First-principles data

Formula & Space group & Theory & Density [g/cm^3] & Mean NN distance [angstrom] & Lattice parameter a [angstrom] & c-axis length [angstrom] & Shortest Nb–X distance (X any atom) [angstrom] \\
\hline
TiNbN$_{2}$ & #166 & r²SCAN & 6.920 & 2.140 & 3.042 & 15.16 & 2.213 \\